DFT results

formula  system  functional  remark  result
gas-phase DEA reaction GaHBr2 + e⁻ → GaBr2 + H⁻  -  CCSD(T)//ωB97X-D3(BJ)  not checked against measurements  0 K thermochemical threshold energy 2.50 eV
In-Ga-Zn oxide (amorphous, 1:1:4 metal atomic ratio)  O atom (bonded to 2 In, 1 Ga and 1 Zn; 3.54 Å from the defect) at an O vacancy holding one H (charge -1; as H on metal; the missing O was bonded to 1 In and 3 Zn; nearest metals Ga at 1.5 Å, In at 1.8 Å, Zn at 2.5 Å, Zn at 2.6 Å and Zn at 3.3 Å)  HSE06 on r²SCAN geometries  such values missed their lab check; a learned potential made the glass; metals trap two of the electrons, and in HSE06 such forms are almost never as stable as charge +1  nuclear quadrupole coupling constant C_Q of ¹⁷O 2.86 MHz